Simulation summary

We ran HSE06 on lithium metatitanate (Pmmn) and found that its formation energy per atom is -2.73 eV per atom. As measured, Li2TiO3 (A) has a formation enthalpy of -1670.7 kJ/mol (298 K).

We ran PBE on Sr3Tl2Ge (strontium thallium germanide) (Cmcm) and found that its formation energy per atom is -0.46 eV per atom.